First-principles data

At the r²SCAN level, triclinic Ca12SO11F12 (P1, No. 1) shows an E_form of -3.15 eV/atom.
At the r²SCAN+rVV10 level, CdTi6N4 (Cmcm) shows an E_form of -1.49 eV/atom.
At the r²SCAN level, rhombohedral Mg-Rh-Cu compound Mg2RhCu3 (R-3m, No. 166) shows an E_form of -0.22 eV/atom.
At the HSE06 level, Mg7Al22O40 (Cm) shows an E_form of -3.09 eV/atom.